First-principles data

Task: estimate the HSE06 result for a Pt-on-Zr substitution in HZO (#65).
Answer: closest platinum–oxygen distance, charge state +2 1.93 Å, displacement of Pt from the lattice site in charge state +2 0.00 Å, closest platinum–oxygen distance, charge state +1 1.95 Å, displacement of Pt from the lattice site in charge state +1 0.00 Å, closest platinum–oxygen distance, charge state 0 2.03 Å and displacement of Pt from the lattice site in charge state 0 0.01 Å